Simulation summary

GGA-PBEsol gives RhCdTlF6 (P312) a computed band gap of 1.73 eV. r2SCAN meta-GGA predicts that NiRuBaO6 (P312) has a computed band gap of 0.29 eV.